{"formula": "bare (10-10) surface of AlN", "case": "ordered monolayer of the sulfonic acid C4H10O3S (R-SO3H → RSO3* + H*, R = butyl, H* on a surface anion), 2.59 molecules per nm², 2 per cell", "xc": "rev-vdW-DF2", "remark": "this kind of calculation missed its lab check", "monolayer thickness (from the uncoated surface's top atom to the molecules', not counting H) [Å]": 5.1}
{"formula": "3C-silicon carbide", "case": "Sb–vacancy pair moving on the Si sublattice, path: the lowest for long-range travel, charge 0", "xc": "HSE06", "remark": "not checked against measurements", "migration barrier [eV]": 5.07, "migration volume (positive if pressure raises the barrier) [Å³]": 12.5, "slope of the migration barrier with tensile biaxial strain in the (001) plane (minimum over orientations) [meV/%]": -367, "slope of the migration barrier with tensile biaxial strain in the (001) plane (maximum over orientations) [meV/%]": -72, "slope of the migration barrier with tensile strain under uniaxial stress along [110] (minimum over orientations) [meV/%]": -195, "slope of the migration barrier with tensile strain under uniaxial stress along [110] (maximum over orientations) [meV/%]": 31}
{"formula": "ruthenium (Ru)", "sg": "P63/mmc", "case": "substitutional-interstitial Ta-O pair (Ta on the Ru site), 96-site supercell, 3.13 Å apart, sharing 2 host neighbours, O beside 4 Ru", "xc": "PBEsol on rescaled r2SCAN geometries", "remark": "not checked against measurements; may not be converged with the k-mesh", "binding energy (positive if they attract) [eV]": 0.004}
{"formula": "hafnium oxide (HfO2)", "sg": "Pca21", "case": "H_i-Ti_Hf pair, charge -3, spin 1, about C1 symmetry, nucleus: Hf with 7 O at 2.04 to 2.28 Å, 3.51 Å from the atom with the most spin", "xc": "r2SCAN on HSE06 geometries", "remark": "hardly checked against measurements for such a metal; the electron may be partly the host's own; the isotropic part lacks core polarization", "isotropic ¹⁷⁷Hf hyperfine coupling a [MHz]": 1.97, "axial ¹⁷⁷Hf hyperfine coupling b (A∥ = a + 2b) [MHz]": 0.13}
{"formula": "baddeleyite (zirconia)", "case": "N_O-Hf_Zr pair, charge 0, spin 1/2, on the O site with 3 Zr at a mean 2.09 Å, about C1 symmetry, nucleus: Zr with 6 O at 2.04 to 2.27 Å and 1 N at 2.20 Å, 2.2 Å from the atom with the most spin", "xc": "PBEsol on HSE06 geometries", "remark": "this charge is never the stable one; the isotropic part lacks core polarization", "axial ⁹¹Zr hyperfine coupling b (A∥ = a + 2b) [MHz]": 0.41}
{"formula": "non-crystalline In–Ga–Zn oxide with [In]:[Ga]:[Zn] = 3:2:1", "case": "hydroxyl's O at interstitial H (charge +1)", "xc": "r2SCAN with a full core hole", "remark": "such values missed their lab check; a learned potential made the glass; some sites include a lasting rearrangement of the glass", "shift of the onset of the O K-edge absorption (relative to the same atom without the defect, mean over 32 sites) [eV]": 1.76, "shift of the onset of the O K-edge absorption (relative to the same atom without the defect, lowest of 32 sites) [eV]": 0.71, "shift of the onset of the O K-edge absorption (relative to the same atom without the defect, highest of 32 sites) [eV]": 2.34, "scatter (1σ) of the shift of the onset of the O K-edge absorption (over 32 sites) [eV]": 0.40, "shift of the onset of the O K-edge absorption (relative to the same atom without the defect, mean over the 3 sites where it's bonded to 1 Ga and 1 Zn) [eV]": 1.67, "shift of the onset of the O K-edge absorption (relative to the same atom without the defect, mean over the 4 sites where it's bonded to 2 In) [eV]": 1.22}
{"formula": "bare Cu(111)", "case": "Br atom (in BrH2Si; bonded to Si, and to Cu of the surface) of reacted SiH2Br2 (split into BrH2Si (on Cu) and Br (on Cu)), coverage 1.14 per nm²", "xc": "r2SCAN ΔSCF on r2SCAN+rVV10 geometries", "remark": "not checked against measurements; other products may be lower", "core-level Br 3d5/2 binding-energy shift (relative to Br bonded to Si in gaseous SiH2Br2, after adding the adsorbate-free surface's work function) [eV]": -2.50, "initial-state part of the Br 3d5/2 shift (relative to Br bonded to Si in gaseous SiH2Br2, after adding the adsorbate-free surface's work function) [eV]": 0.32, "final-state (screening) part of the Br 3d5/2 shift (relative to Br bonded to Si in gaseous SiH2Br2, after adding the adsorbate-free surface's work function) [eV]": -2.82}
{"formula": "adsorbate-free GaAs(001)-β2(2×4)", "case": "neutral S atom on As's site, 2.55 nm² cell", "xc": "HSE06-D3(BJ)//r2SCAN+rVV10", "remark": "r2SCAN+rVV10 missed its lab check; includes a rearrangement of the surface; the reference has a trapped carrier, so it depends on that one's depth", "segregation energy from the seventh atomic layer to the third atomic layer (a threefold site next to one anion) (negative if favourable) [eV]": -1.09}
{"formula": "OH on the (100) surface of rhodium", "xc": "rev-vdW-DF2", "shortest bond from adsorbate O to surface Rh [Å]": 2.08, "O-H bond length within the adsorbate [Å]": 0.98}
{"formula": "non-crystalline In-Ga oxide of metal composition In:Ga = 1:5", "case": "O atom (neighbours Ga at 1.82 Å (which has 4 O), Ga at 1.97 Å (4 O), In at 2.10 Å (5 O); 2.28 Å from the defect) at an O vacancy (charge +2; the missing O was bonded to 1 In and 2 Ga; nearest metals Ga at 2.2 Å, In at 2.3 Å, Ga at 2.7 Å, Ga at 2.9 Å and Ga at 3.3 Å)", "xc": "r2SCAN with a full core hole", "remark": "such values missed their lab check; a learned potential made the glass", "shift of the onset of the O K-edge absorption (relative to the same atom without the defect) [eV]": -0.26, "shift of the centroid of the O K-edge absorption (relative to the same atom without the defect) [eV]": -0.21}
{"formula": "elementary step CH3CH2I(ads) → C2H5(ads) + I(ads) on Mo(110) at a toluene precoverage of 1.1 nm⁻²", "case": "1.75 nm² cell", "xc": "harmonic transition-state theory on rev-vdW-DF2", "remark": "this method missed its lab check on clean surfaces' barriers; further bonds break past the saddle", "log10 of the forward rate constant in s⁻¹ (200 °C)": 12.4, "log10 of the forward rate constant in s⁻¹ (300 °C)": 12.5, "log10 of the forward rate constant in s⁻¹ (400 °C)": 12.5, "log10 of the backward rate constant in s⁻¹ (300 °C, per site at unit coverages)": -5.4}
{"formula": "non-crystalline In–Ga–Zn oxide with [In]:[Ga]:[Zn] = 5:1:6", "case": "Zn atom (bonded to 4 O; 3.68 Å from the defect) at an O vacancy (charge +2; the missing O was bonded to 1 In, 1 Ga and 2 Zn; nearest metals Zn at 1.9 Å, Zn at 2.2 Å, Ga at 2.4 Å, In at 2.6 Å and Zn at 3.1 Å)", "xc": "LAK on r2SCAN geometries", "remark": "such values missed their lab check; a learned potential made the glass", "quadrupole coupling C_Q of ⁶⁷Zn [MHz]": 29.3}